{"compound": "RhCo2(100) surface", "space_group": "P4/nmm", "system": "d_slab = 5.2 Å", "method": "optPBE-vdW", "net spin moment [μ_B/atom]": 1.4}
{"compound": "SnGe3Si6", "space_group": "Imm2", "system": "Va_Ge× (site 3 of 3), 30-atom simulation cell, with respect to the elemental phases", "method": "r2SCAN", "remark": "doubtful: a label or description may not fit the structure that was computed", "formation enthalpy [eV]": 1.4}
{"compound": "Ag4Si2TeSe5", "space_group": "Cm", "method": "PBEsol", "E_form [eV per atom]": -0.2}
{"compound": "epsilon-InSe", "space_group": "P-6m2", "system": "sheet, 3 layers", "method": "rev-vdW-DF2", "directionally averaged hole effective mass (harmonic mean) [m_e]": 1.491}
{"compound": "Cd3Zn3Se5Te", "space_group": "Cm", "system": "Te_Se× (site 2 of 5), 36-atom simulation cell, with respect to the elemental phases", "method": "r2SCAN+rVV10", "remark": "doubtful: it includes the strain energy of another functional's geometry", "formation enthalpy [eV]": 0.6}
{"compound": "CdHgSTe", "space_group": "Pm", "method": "HSEsol+SOC", "computed maximum gap around the Fermi energy [eV]": 0.265, "computed energy separation between the highest filled and lowest empty states [eV]": 0.265}
{"compound": "La2Pd3Ge5", "space_group": "C2/c", "system": "neutral Ge interstitial, 40-atom cell", "method": "HSE06", "electronic density of states near the Fermi level (within about 0.4 eV) [states/eV per atom]": 0.275}
{"compound": "Hg2ZnSTe2", "space_group": "P3m1", "system": "Cu_Hg (next to 4 Te), 1 out of 8", "method": "PBEsol", "remark": "doubtful: the moment doesn't fit the electron count, so bands are partly filled on this k-mesh", "total spin magnetic moment of the cell [μB]": 0.639, "largest on-site spin moment [μB]": 0.083}